Computed values

| Crystal | Space group | Case | experimental value | Theory | Calculated band gap [eV] |
|---|---|---|---|---|---|
| indium(II) sulfide | P63/mmc | external pressure of 2 GPa | InS (orthorhombic, Pnnm) at ambient pressure: band gap 1.9 eV | GW (G₀W₀@PBE) | 1.55 |
| MgZnO2 | P3m1 | ε_biax = -2% in the (10-10) plane | Mg0.5Zn0.5O (alloy): band gap 4.5 eV (film) | HSE06@PBE | 3.47 |